Simulation summary

r2SCAN meta-GGA gives L10 FeNi (P4/mmm) a bulk modulus B of 196 GPa.

r²SCAN+rVV10 gives Li2Ag5Cd5 (C2/m, no. 12) a bulk modulus B of 77 GPa.

r2SCAN meta-GGA predicts that Ta2W4Mo (R-3m, no. 166) has a bulk modulus B of 279 GPa.

r2SCAN meta-GGA gives Lu4MnS7 (Cm, no. 8) a bulk modulus B of 82 GPa.

r²SCAN+rVV10 predicts that K2TiS3 (C2/c, no. 15) has a bulk modulus B of 31 GPa.

r2SCAN meta-GGA gives Ba5Sb2O2 (C2/m, no. 12) a bulk modulus B of 31 GPa.

r2SCAN meta-GGA gives La4IrAg (F-43m, no. 216) a bulk modulus B of 51 GPa.

r2SCAN meta-GGA predicts that MoCo23Rh24As24 (Pm, no. 6) has a bulk modulus B of 195 GPa.

r²SCAN+rVV10 predicts that Cs3AgTe2 (R-3c) has a bulk modulus B of 13 GPa.

r2SCAN meta-GGA predicts that Sr2Ga3Ge (Fmmm, no. 69) has a bulk modulus B of 51 GPa.

r²SCAN+U gives LuMoO4 (C2/c, no. 15) a bulk modulus B of 175 GPa.

r2SCAN meta-GGA predicts that Fe6Ga2B (Fm-3m) has a bulk modulus B of 152 GPa.